First-principles data

With rev-vdW-DF2, we obtain for CHCHCCHC adsorbed on Mo/Si-terminated tetragonal MoSi2(110) a shortest adsorbate-to-substrate C–Si bond distance of 1.85 Å, a shortest adsorbate-to-substrate C–Mo bond distance of 2.27 Å, a largest C-C bond length inside the adsorbate of 1.46 Å and a d(C–H) in the adsorbate of 1.10 Å.